Calculated properties

When Ba2 Ru1 S6 Sr1 [I4/m] (under 4.5 GPa) is calculated with GGA-PBEsol, the lattice parameter a is 6.348 angstrom, the unit-cell edge length c is 11.22 angstrom, the mass density is 4.816 g/cm3, the average nearest-neighbor distance is 2.491 angstrom, the smallest first-neighbour distance of strontium is 2.732 angstrom and the longest center-to-vertex distance in the Sr coordination polyhedron is 3.074 angstrom.
We ran HSE06+D3(BJ) on Ag1 Au1 S2 [C2/m] (ε_biax = +2.25% in the (010) plane, all other strains zero) (remark: doubtful) and found that its calculated smallest valence-to-conduction band gap at the same k-point is 1.679 eV.
When Ir3 Re2 Zn1 [P4/mmm] is calculated with MACE-MPA-0 (machine-learned potential), the lowest ω_opt(Γ) (< 0 if imaginary) is 63.94 cm⁻¹.
We ran r²SCAN on Cr2 O5 Pb1 [P21/m] (remark: not the ground state) and found that its magnetic moment per atom is 0.00 μB per atom.